Task: estimate the r²SCAN result for Fe5CoGe6(10-1) in P2/m.
Answer: surface energy γ 1.38 J m⁻²

Q: What does r2SCAN+rVV10 give for Pr3SiS2(105) in Immm?
A: The surface energy γ is 0.94 J m⁻².

Task: estimate the r²SCAN result for Y7Pd8AuBi8(110) in F-43m.
Answer: surface energy γ 0.99 J m⁻²

Task: estimate the r²SCAN result for Zn16AsSe15(041) in Cm.
Answer: surface energy γ 0.38 J m⁻²

Task: estimate the r²SCAN result for the (10-1) surface of Fe2Co13 in C2/m.
Answer: surface energy γ 2.73 J m⁻²

Q: What does r²SCAN give for Fe7Rh(310) in Im-3m?
A: The surface energy γ is 2.49 J m⁻².

Q: What does r²SCAN give for elpasolite Rb2NaYF6(111)?
A: The surface energy γ is 0.46 J m⁻².

Q: What does r²SCAN give for Sc3Ir5Si2(201) in P4/mbm?
A: The surface energy γ is 2.00 J m⁻².

Task: estimate the r2SCAN+rVV10 result for the (101) surface of YNi2Ga in Pnma (no spin).
Answer: surface energy γ 1.58 J m⁻²

Q: What does r²SCAN give for BaCu3O4(121) in Cmmm?
A: The surface energy γ is 0.85 J m⁻².

Task: estimate the r²SCAN result for CsCuO(100) in Cmcm.
Answer: surface energy γ 0.25 J m⁻²

Task: estimate the r²SCAN result for BaFeF4(010) in Cmc21.
Answer: surface energy γ 0.37 J m⁻²

Q: What does r2SCAN+rVV10 give for Cs5P2I(102) in I4/mcm?
A: The surface energy γ is 0.27 J m⁻².

Q: What does r²SCAN give for the (100) surface of ZrMn4Al8 in I4/mmm?
A: The surface energy γ is 1.55 J m⁻².

Q: What does r2SCAN+rVV10 give for Hf2N2S(0001) in P-3m1?
A: The surface energy γ is 1.38 J m⁻².

Q: What does r²SCAN give for A15 triniobium aluminide(210) in Pm-3n?
A: The surface energy γ is 2.17 J m⁻².